First-principles data

Q: What does DFT (PBEsol) give for orthorhombic FeRh₂Al₈ in #71 (remark: not the ground state)?
A: The DOS within ~0.4 eV of E_F is 0.286 states/eV per atom, the spin polarization ratio near the Fermi energy is 7.11 %, the G_Hill is 74.67 GPa, the modulus of elasticity (Hill average) is 189.9 GPa, the maximum spin magnetic moment on a single atom is 0.997 μ_B and the Poisson's ratio from the Hill-averaged bulk and shear moduli is 0.272.

Task: estimate the HSE03 result for the orthorhombic HfSn₂SiO₈(010) surface in #71 (thickness t = 9.8 Å).
Answer: EA 5.0 eV

Q: What does MACE-MPA-0+D3(BJ) (machine-learned potential) give for Ba2SrIn2As4 in C2/m?
A: The E_f is -0.8 eV atom⁻¹.

Q: What does DFT (r2SCAN) give for Pt substituting for Ag in Au5Ag in P4/mmm (1 in 4)?
A: The cell length a is 2.924 Å, the lattice parameter c is 12.21 Å, the doped-site bond distance d_avg, averaged over the 12 nearest neighbours is 2.884 Å and the change in cell volume per atom is -0.535 %.

Task: estimate the BLYP result for tetragonal CaRhSb₂ in #129.
Answer: V/N 27 Å3/atom

Q: What does HISS give for the tetragonal SrPt₂ZnGe(100) surface in #119 (thickness t = 8.7 Å)?
A: The electron work function is 3.8 eV.

Task: estimate the DFT (r2SCAN) result for Nb-site Pd (PdNb) in AlB2-type niobium diboride in #191 (on 1 of 8 sublattice sites).
Answer: DOS within ~0.4 eV of E_F 0.290 states/eV per atom

Q: What does optB88-vdW give for the ST12 germanium(100) surface (H-terminated 5.9 Å slab)?
A: The EA is 3.9 eV.

Task: estimate the DFT (LDA) result for an isolated sheet of monoclinic Bi₂Sb₂S₃Te₃ in #10 (2L).
Answer: calculated lowest direct bandgap 0.341 eV

Q: What does WC give for the hexagonal FeGa₂Al₆(101̄0) surface in #189 (thickness t = 6.1 Å)?
A: The DOS within ~0.2 eV of E_F is 0.543 states/eV per atom, the spin polarization ratio near the Fermi energy is -23.33 % and the maximum spin magnetic moment on a single atom is 0.853 μ_B.

Q: What does DFT (r2SCAN) give for cubic ScFeIrRh in #216?
A: The bulk modulus B_0 is 189 GPa.

Q: What does DFT (LDA) give for a neutral N monovacancy (VN) (site 2 of 2) in rhombohedral Sc₂N in #166 (supercell of 24 atoms)?
A: The DOS within ~0.4 eV of E_F is 0.966 states/eV per atom.

Task: estimate the DFT (r2SCAN) result for the tetragonal Pb₃Sn₂S₄Se(100) surface in #107 (thickness t = 8.3 Å).
Answer: VBM depth below vacuum 4.4 eV

Q: What does hybrid DFT (HSE06) give for a neutral Ni vacancy (site 4 of 4) in MgZr3Ni8 in Cm (36-atom cell)?
A: The DOS within ~0.4 eV of E_F is 0.533 states/eV per atom.

Task: estimate the hybrid DFT (HSE06) result for a (100) film of MnAu3 (about 8 Å thick, with Ag for the outermost Au) (remark: doubtful).
Answer: spin polarization ratio near the Fermi energy -15.10 %

Task: estimate the r2SCAN+D3(BJ) result for CdBr2 in P63mc.
Answer: calculated lowest direct bandgap 3.502 eV
As measured, CdBr2 (R-3m) has a band gap of 4.47 eV.